formula	system	theory	remark	shortest Ta–Al bond length between adsorbate and surface [angstrom]	nearest-neighbor distance from adsorbate Ta to surface Ta [angstrom]
atomic Ta adsorbed on Al-terminated Al3Ta(110) precovered with 9.3 C per nm²	1.4 nm² cell	rev-vdW-DF2	the surface itself rearranges; the layer rearranges into a lower form than its reference; the layer has a lower arrangement that the search missed; the search may have missed a lower arrangement of the layer; may include a further rebuilding of the surface	2.60	2.92